crystal, space group, case, theory, remark, result, experimental value
(11-20)-oriented Ga2NAs surface, "R3m, #160", t_film = 3.6 Å, DFT (PBEsol), -, ionization potential 5.48 eV, -
(001)-oriented CdSe2O5 surface, "C2/c, #15", t_film = 7.8 Å, PBEsol+D3, doubtful: it includes the strain energy of another functional's geometry, surface energy 0.44 J m⁻², -
(110)-oriented ZnCdTe2 surface, "I-42d, #122", t_film = 4.5 Å, MACE-MPA-0 (machine-learned potential), -, surface energy 0.16 J m⁻², -
Mo2SSe3, "P2/m, #10", "two-dimensional crystal, 3 monolayers", PET-MAD-S 1.6+D3(BJ) (machine-learned potential), -, cleavage energy 0.45 J m⁻², -
(100)-oriented β-GaAlO3 surface, -, t_film = 17.7 Å, PET-OMat-S (machine-learned potential), -, surface energy 0.64 J m⁻², -
BiMoN3, -, "C on the N site (C(N)) (1-fold site) in a sheet, 6.67% C substitution", DFT (PBE), doubtful, work function φ 7.85 eV, -
Hf2ZrS6, -, sheet, DFT-LDA, -, conduction band minimum below the vacuum level 5.47 eV, -
BaCaZr2O6, Fm-3m, -, DFT (PBE), doubtful: the cell and its end members may not have kept one structure, excess enthalpy over a mechanical mixture of Pm-3m BaZrO3 and Pm-3m CaZrO3 6.431 meV/atom, -
(001)-oriented ZrTa2C3 surface, "Immm, #71", t_film = 14.5 Å, DFT (PBE), -, D(E) averaged from about 0.2 eV below to about 0.2 eV above E_F 0.308 states/eV per atom, -
thenardite (Na2SO4), -, "(010) face, t_film = 12.2 Å", DFT (PBEsol), -, conduction band minimum below the vacuum level 1.98 eV, -
Sb2Te3, "R-3m, #166", "two-dimensional crystal, 1L", r2SCAN+D3(BJ), -, conduction band minimum below the vacuum level 4.05 eV, -
B2 RuSi, -, "neutral Ru monovacancy (V(Ru)), Si-rich environment, 32 atoms per supercell", DFT (PBEsol), -, formation enthalpy 0.86 eV, -
(110)-oriented CdTe surface, -, t_film = 4.6 Å, HSE06@PBE, -, conduction band minimum below the vacuum level 3.06 eV, "CdTe (cubic, F-43m): electron affinity = 4.28 eV"
(0001)-oriented alpha-quartz SiO2 surface, -, t_film = 9.1 Å, PBE+D3(BJ), -, ionization potential 8.59 eV, SiO2 (amorphous): ionisation energy = 9.4 eV
(010)-oriented NbMo surface, "Cmmm, #65", t_film = 18.2 Å, DFT (PBE), -, D(E) averaged from about 0.2 eV below to about 0.2 eV above E_F 0.746 states/eV per atom, -
AuHgTeI, "Pmma, #51", -, DFT (PBEsol), -, E_form -0.13 eV atom⁻¹, -
Co4Al3Fe, "Im-3m, #229", "neutral Co-on-Al antisite (Co(Al)), 32 atoms per supercell, pure elements as reference", r2SCAN meta-GGA, -, formation enthalpy 0.92 eV, -
MoAlB MAB phase, "Cmcm, #63", "neutral Al monovacancy (V(Al)), calculated in a cell of 30 atoms", r2SCAN meta-GGA, -, D(E) averaged from about 0.4 eV below to about 0.4 eV above E_F 0.229 states/eV per atom, -
Sc4PdPt3Sb4, "P-43m, #215", -, HSE06 hybrid DFT, doubtful: it includes the strain energy of another functional's geometry, excess enthalpy over a mechanical mixture of F-43m ScPdSb and F-43m ScPtSb 1.472 meV/atom, -
Cd2HgS3, "Cm, #8", "Sb on the S site (Sb(S)) (next to 2 Cd and 2 Hg), site fraction 1/15", PBEsol0, -, computed HOMO-LUMO gap 1.102 eV; highest spin magnetic moment among all atomic sites 0.242 μ_B, -
(010)-oriented Al5P2As3 surface, "Cm, #8", t_film = 5.9 Å, DFT (PBEsol), -, ionization potential 5.46 eV, -
Zr4CN3, C2/m, "(010) surface, 4.9 Å film", DFT (PBEsol), -, work function φ 3.12 eV, -
MgCdSe2, P63mc, -, PET-OMAD-S (machine-learned potential), -, E_form -0.89 eV atom⁻¹, -
CuAg2TaS2Te2, Cmm2, -, DFT (PBE), -, average distance from Ag to its 6 nearest neighbors 2.832 Å, -